Computed values

At the LDA level, Gd2S3-type scandium oxide (100) (11.2-Å-thick slab) shows a CBM depth below vacuum of 4.22 eV.

According to PBEsol, a sheet of SiP has a CBM depth below vacuum of 4.23 eV.

At the HSE06 level, CsAlSe2 (001) (space group C2/c) (11.1-Å-thick slab) shows a CBM depth below vacuum of 2.23 eV.

At the PBEsol level, Cd5S2Se3 (11-20) (space group R3m) (4.2-Å-thick slab) shows a CBM depth below vacuum of 3.84 eV.

At the BEEF-vdW level, FrYO2 (11-20) (space group P63/mmc) (8.9-Å-thick slab) shows a CBM depth below vacuum of 1.80 eV.

According to HSE06+D3, a sheet of Ca2CdI6 (space group C2/m) (1 layer) has a CBM depth below vacuum of 3.40 eV.

At the LDA level, a (100) slab of rubidium calcium chloride (RbCaCl3) (space group P4/mbm) (11.0-Å-thick slab) shows a CBM depth below vacuum of 2.69 eV.

At the PBEsol+D3 level, a two-dimensional (2D) nanosheet of GaSF (space group Pnnm) (4-layer-thick film) shows a CBM depth below vacuum of 5.15 eV.